DFT results

Within PBEsol, YVN2 (R-3m, rhombohedral) (remark: without LO-TO splitting) is found to have a top optical phonon of 598 cm⁻¹.

marcasite FeTe2 (under an applied pressure of 3 GPa) was studied in HSE06, where its calculated smallest direct gap equals 1.417 eV.